| crystal | space group | functional | result |
|---|---|---|---|
| Ni9Pt2Cu | No. 123 | r²SCAN | worst-axis resistivity scaling figure of merit ρ0 × λ 8.01 ×10⁻¹⁶ Ω m²; degree of transport spin polarisation 46 % |
| MgHfPt | Pnma | r²SCAN | worst-axis resistivity scaling figure of merit ρ0 × λ 24.7 ×10⁻¹⁶ Ω m² |
| HfCuSi2 | P4/nmm | r²SCAN | worst-axis resistivity scaling figure of merit ρ0 × λ 21.2 ×10⁻¹⁶ Ω m² |
| BaPt3P | No. 129 | r²SCAN | worst-axis resistivity scaling figure of merit ρ0 × λ 21.4 ×10⁻¹⁶ Ω m² |
| hexagonal CoNiP | P-62m | r²SCAN | worst-axis resistivity scaling figure of merit ρ0 × λ 36.1 ×10⁻¹⁶ Ω m² |
| Zr3CuC | No. 63 | r²SCAN | worst-axis resistivity scaling figure of merit ρ0 × λ 24.8 ×10⁻¹⁶ Ω m² |
| Ba2CaAu4Ge3 | No. 115 | r²SCAN | worst-axis resistivity scaling figure of merit ρ0 × λ 34.3 ×10⁻¹⁶ Ω m² |
| ZrRh6Al5 | No. 65 | r²SCAN | worst-axis resistivity scaling figure of merit ρ0 × λ 34.9 ×10⁻¹⁶ Ω m² |
| ordered BaGa1.5Al2.5 | No. 115 | r²SCAN | worst-axis resistivity scaling figure of merit ρ0 × λ 89.5 ×10⁻¹⁶ Ω m² |
| Ce2N2H | P-3m1 | r²SCAN | worst-axis resistivity scaling figure of merit ρ0 × λ 106 ×10⁻¹⁶ Ω m²; degree of transport spin polarisation 100 % |
| PtCd | P4/mmm | r²SCAN | worst-axis resistivity scaling figure of merit ρ0 × λ 12.7 ×10⁻¹⁶ Ω m² |
| CaNi4Si4 | No. 87 | r²SCAN | worst-axis resistivity scaling figure of merit ρ0 × λ 40.8 ×10⁻¹⁶ Ω m² |